Simulation summary

formula, system, method, remark, result
"P42/nmc ZrO2 containing 6.25 cation% Al, 6.25 cation% Sc and compensating vacancies on 3.12% of O sites", "stress-free, one quasi-random Zr28Al2Sc2O62 cell", HSE06 on r2SCAN+rVV10 geometries, "not checked against measurements; a more distorted form of the stress-free polar phase is lower; the tetragonal cell is distorted, and is tetragonal only on average", "ΔE_HOMO relative to the polar Pca2_1 phase, aligned at the anions -0.06 eV; conduction-band-minimum shift from the polar Pca21 phase's value, anion-aligned 0.17 eV"
CHC adsorbed on Al-terminated γ-TiAl(110), -, rev-vdW-DF2, this method missed its lab check, formation energy w.r.t. CH4(g) + H2(g) 2.07 eV
"loss of one Cl atom from adsorbed SiCl2I2 to the surface, forming SiClI2* and Cl*, on Si-terminated CoSi2(111)", -, harmonic transition-state theory on rev-vdW-DF2, this method missed its lab check on barriers, log10 kf(200 °C) in s⁻¹ 3.8; log10 kf(300 °C) in s⁻¹ 5.5; log10 kf(400 °C) in s⁻¹ 6.7; log10 of the reverse reaction rate per site in s⁻¹ at unit coverages and 300 °C -3.0; log10 of the reaction probability per incident gas molecule at 300 °C -7.2
Mo ad-cluster of 6 atoms on Ag(111), unreacted with the surface, RPBE, the same calculation in r2SCAN+rVV10 missed its lab check; rests on an intact structure that is metastable against reacting with the surface, energy of the heaped or upright form less the flat-lying form -0.24 eV